crystal; space group; method; result
hexagonal scandium magnesium tin carbide Sc4MgSnC2; P-6m2; DFT (r2SCAN); "mean Sc Bader volume 12.0 Å³; mean Mg Bader volume 33.6 Å³; mean Sn Bader volume 32.6 Å³; mean C Bader volume 18.4 Å³"
hexagonal magnesium nickel arsenide Mg2NiAs2; P6_3/mmc; DFT (r2SCAN); "mean Mg Bader volume 5.9 Å³; mean Ni Bader volume 15.3 Å³; mean As Bader volume 29.1 Å³"
rhombohedral Sr-Pt-Ga compound Sr3Pt7Ga2; R-3m; DFT (r2SCAN); "mean Sr Bader volume 17.3 Å³; mean Pt Bader volume 22.1 Å³; mean Ga Bader volume 12.1 Å³"
orthorhombic Ce-Os compound Ce3Os; Pnma; DFT (r2SCAN); "mean Ce Bader volume 27.6 Å³; mean Os Bader volume 30.4 Å³"
monoclinic CsCeC2O6; C2/c; r²SCAN+U; "mean Cs Bader volume 34.0 Å³; mean Ce Bader volume 18.0 Å³; mean C Bader volume 3.2 Å³; mean O Bader volume 16.2 Å³"
Nb3Au; Cmmm; DFT (r2SCAN); "mean Nb Bader volume 17.0 Å³; mean Au Bader volume 19.9 Å³"
triclinic barium niobium fluoride BaNbF6; P-1; DFT (r2SCAN); "mean Ba Bader volume 23.3 Å³; mean Nb Bader volume 10.4 Å³; mean F Bader volume 14.0 Å³"
Y3PdIn3Ge2; P-62m; DFT (r2SCAN); "mean Y Bader volume 16.9 Å³; mean Pd Bader volume 22.9 Å³; mean In Bader volume 23.4 Å³; mean Ge Bader volume 28.3 Å³"
orthorhombic Mg-In compound Mg13In3; Amm2; DFT (r2SCAN); "mean Mg Bader volume 17.2 Å³; mean In Bader volume 42.3 Å³"
KCmTe4; P4/nbm; r²SCAN+rVV10; "mean K Bader volume 22.2 Å³; mean atomic basin volume of curium from Bader analysis 21.5 Å³; mean Te Bader volume 40.3 Å³"
YMgNi2Ga2; P-3m1; DFT (r2SCAN); "mean Y Bader volume 16.3 Å³; mean Mg Bader volume 5.3 Å³; mean Ni Bader volume 18.8 Å³; mean Ga Bader volume 20.2 Å³"
monoclinic Y-In-Sn compound Y2InSn; P2_1/m; DFT (r2SCAN); "mean Y Bader volume 18.7 Å³; mean In Bader volume 36.0 Å³; mean Sn Bader volume 38.2 Å³"
cubic double perovskite ReMgBa2O6; -; DFT (r2SCAN); "mean Ba Bader volume 20.9 Å³; mean Mg Bader volume 4.7 Å³; mean Re Bader volume 9.2 Å³; mean O Bader volume 12.7 Å³"
Sc5IrPt4; P4/mmm; DFT (r2SCAN); "mean Sc Bader volume 9.9 Å³; mean Ir Bader volume 24.8 Å³; mean Pt Bader volume 25.1 Å³"
KTlBa2F8; P2/m; DFT (r2SCAN); "mean K Bader volume 19.6 Å³; mean Tl Bader volume 15.1 Å³; mean Ba Bader volume 24.3 Å³; mean F Bader volume 15.9 Å³"
monoclinic CeKGeSe4; P2_1; r²SCAN+rVV10; "mean K Bader volume 22.2 Å³; mean Ce Bader volume 21.3 Å³; mean Ge Bader volume 14.7 Å³; mean Se Bader volume 36.4 Å³"